First-principles data

Within DD-r²SCAN, a C substitutional on O in sapphire (Al2O3) (spin state with total moment 0 μB for defect charge +2 and 1 μB for defect charge +1) (remark: it has rearranged away from the named sites; a lower electronic state was found; one charge is never the lowest (negative U); such barriers missed their lab check, and real ones can be far lower) is found to have a classical capture barrier from the configuration-coordinate curves (hole capture at charge +1) of 0.58 eV.